PBE0-D3(BJ) predicts that the gas-phase reaction V(OEt)4 + NH3 → V(NH2)(OEt)3 + EtOH (remark: not checked against measurements; the barrier from the reactants' complex may be much higher) has a ΔH^‡ at 298 K for one step, referenced to isolated reactants of 48.8 kJ mol⁻¹ and an Eyring activation entropy of one step at 298 K and 1 bar, with separated reactants as reference of -171 J/(mol K).
HISS gives N on O's site in amorphous In-Ga oxide (In:Ga = 3:1) (at an O site originally bonded to Ga at 1.93 Å, Ga at 1.93 Å, In at 2.13 Å) (remark: a learned potential made the glass; not checked against measurements, and a related check on crystals missed; one site in one model) a (+1/−1) level's depth below the conduction band minimum of 0.80 eV and a (+1/−1) level relative to the valence band maximum of 2.42 eV.
rev-vdW-DF2 predicts that the band of the Ge-H stretch of GeH bonded to Ge and two Si (2 modes per cell) on Si0.5Ge0.5(100)-(2×1), with one H on each dimer atom (1.2 nm² cell) (remark: one random arrangement of the alloy) has a mean bond length ⟨r⟩ of the stretching bonds of 1.555 Å.
HISS predicts that F on O's site in amorphous In-Ga-Zn oxide (In:Ga:Zn = 4:2:3) (at an O site originally bonded to In at 2.09 Å, In at 2.19 Å, In at 2.24 Å, In at 2.28 Å) (remark: a learned potential made the glass; not checked against measurements; one site in one model) has a reaction energy for filling the oxygen vacancy with ½F2 (charge state +2 → +1, Fermi level at the CBM, negative if favorable) of -4.82 eV.
RPBE on rescaled r²SCAN geometries gives a free-standing 1.1 nm thick (111) film of Rh (space group Fm-3m) (5 atomic layers, with 8 H atoms/nm² adsorbed in an ordered layer on the top face, 300 K, current along [1-21]) (remark: not checked against measurements; functionals differ widely on its moments) a G_ball/W of 23.8 G₀/nm, a Sharvin conductance per unit cross section GSh/A of 1.66 ×10¹⁵ S/m², a ratio of ballistic conductance per cross-sectional area to that of the bulk of 0.735, a σ/σ_bulk in the constant relaxation time approximation with τ = τ_bulk of 0.564 and a ballistic conductance ratio G/G_clean (same crystallographic direction) of 0.934.
r²SCAN+rVV10 gives the reaction H(g) → H(surface) on initially clean Cu(110) after adsorption of 11.2 H atoms per nm² (0.72 nm² supercell) (remark: this method missed its lab check) a ΔEr averaged over coverage from 0 to this value of -2.65 eV.
r²SCAN+rVV10 predicts that polar orthorhombic (Pca21) ZrO2 with Ba on 3.12% of the cation sites and compensating vacancies on 1.56% of the O sites (on a (001) polar-phase template at +3% epitaxial strain, in its own energetically favored orientation, one Zr31BaO63 quasirandom configuration) has an average volume per cation of 35.38 Å3 and an average in-plane stress (positive = tensile, negative = compressive) of 7.5 GPa.
ωB97M-V//ωB97X-D3(BJ) gives the breakup of the free SnCl2(OH)⁻ ion into separated SnCl2 and OH⁻ fragments (remark: not checked against measurements) a 0 K dissociation energy of 3.95 eV.